Ti4CSb2P [P-3m1]
functional: DFT (r2SCAN)
a-axis lattice constant: 3.409 angstrom
unit-cell parameter c: 13.05 angstrom

ordered Rb0.6Li0.4I [Immm], Cl replacing I (ClI) (4-fold site), 1 out of 25
functional: hybrid DFT (HSE06)
a-axis lattice constant: 4.571 angstrom
lattice parameter b: 6.277 angstrom
unit-cell parameter c: 27.13 angstrom
mean dopant–neighbour distance over the 4 closest atoms: 2.487 angstrom
relative change in volume per atom: -0.773 %

Ti4MoC4N [R-3m], W replacing Mo (WMo), 1 out of 4
functional: DFT (r2SCAN)
a-axis lattice constant: 3.046 angstrom
unit-cell parameter c: 37.42 angstrom
mean dopant–neighbour distance over the 6 closest atoms: 2.156 angstrom
relative change in volume per atom: 0.031 %

ScPt2Ag [I4/mmm]
functional: DFT (r2SCAN)
a-axis lattice constant: 4.116 angstrom
unit-cell parameter c: 7.780 angstrom